DFT results

θ-Al2O3 in C2/m, Ga_Al-Si_Al complex, ground-state configuration in each charge state / HSE (remark: not checked against measurements) / ΔE_f (q = -1, E_F = E_VBM) at a hydrostatic volume change ΔV/V_0 = -1.5%: 124 meV / ΔE_f (q = -1, E_F = E_VBM) at a hydrostatic volume change ΔV/V_0 = +1.5%: -124 meV / E_form(ε_biax = -2%) − E_form(ε_biax = 0), (001) plane, q = -1, E_F = E_V: 107 meV / E_form(ε_biax = +2%) − E_form(ε_biax = 0), (001) plane, q = -1, E_F = E_V: -160 meV / change in defect formation energy at -1% strain under uniaxial stress along [100], charge state -1, Fermi level at the VBM: 88 meV / change in defect formation energy at +1% strain under uniaxial stress along [100], charge state -1, Fermi level at the VBM: -87 meV